Computed values

Q: What does PET-MAD-S 1.6 (machine-learned potential) give for SnSi3 (R3m) (remark: without LO-TO splitting)?
A: The highest zone-center phonon frequency is 471 cm⁻¹.

Q: What does r2SCAN give for FePd (R-3m)?
A: The density of states within about 0.2 eV of the Fermi level is 0.782 states/eV per atom, the mean Fermi velocity is 4.226 10⁵ m/s, the spin polarisation near the Fermi level is -67.39 % and the largest spin moment on one atom is 3.105 μB.
When FePd (CuAu type, P4/mmm) is measured, the ordered moment is 2.9 μB (for Fe, ordered state).

Task: estimate the optB88-vdW result for a nanosheet of ReWSe4.
Answer: density of states within about 0.2 eV of the Fermi level 0.377 states/eV per atom

Q: What does PBE give for RuRhNi2Al4 (R-3m)?
A: The formation energy is -0.75 eV per atom.

Task: estimate the PET-OMat-S (machine-learned potential) result for GeSi5 (P3m1) (remark: without LO-TO splitting).
Answer: highest zone-center phonon frequency 493 cm⁻¹

Q: What does HSE06@PBE give for Ge8SSe3Te4 (Pm) (under uniaxial strain of +2.4% in the [010] direction)?
A: The theoretical band gap is 0.76 eV.

Q: What does PBE+D3(BJ) give for AuLi2Sb (F-43m)?
A: The density of states within about 0.2 eV of the Fermi level is 0.075 states/eV per atom.

Task: estimate the PBE result for Nb2LiRbSe6 (R32).
Answer: volume 25.0 Å³ per atom

Task: estimate the MACE-MPA-0 (machine-learned potential) result for FePt2Ni (P4/mmm).
Answer: formation energy -0.21 eV per atom

Q: What does r2SCAN give for double perovskite AgRb2SbCl6 ((111) plane strained biaxially by -1.2%)?
A: The volume is 29.6 Å³ per atom.

Task: estimate the PBE+D3(BJ) result for Ga8SeS7 (P3m1).
Answer: hole mass (harmonic mean over directions) 0.387 m_e

Task: estimate the vdW-DF-cx result for TaWSSe3 (P3m1) (-3% uniaxial strain along [11-20], other dimensions held).
Answer: density of states within about 0.2 eV of the Fermi level 0.440 states/eV per atom